Computed values

Compound	Space group	System	Method	Result
PbSnS3	Pm-3m	under 12 GPa pressure	SevenNet-0 (machine-learned potential)	bulk modulus B_0 104 GPa
Sr2In3GaO8	R-3m	-	r2SCAN+rVV10	volume 14.3 Å3/atom